Compound  Symmetry  Method  Magnetic moment [μB/atom]
NbSr2O3N  P2_1  r2SCANh  0.00
OsC2O2I2  C2/c  r2SCAN+D3  0.00